Simulation summary

We ran PET-MAD-S 1.6 (machine-learned potential) on AuCs₂SbCl₆ in P4/mmm, no. 123 and found that its heat of formation is -1.37 eV atom⁻¹.